DFT results

Pt4S3Se5 (P3m1, no. 156) / MS2 (remark: doubtful: it includes the strain energy of another functional's geometry) / formation energy: -0.33 eV/atom
BiSb (Fm-3m, no. 225) / LDA / formation energy: 0.04 eV/atom
Nb2O5 (Pbam, no. 55) / GGA-PBEsol / formation energy: -2.68 eV/atom; vs measured: Nb2O5 (phase not stated): formation enthalpy -455.2 kcal/mol, or -2.82 eV/atom (298 K, combustion calorimetry)
PbCdSeTe (P3m1, no. 156) / RPBE / formation energy: -0.48 eV/atom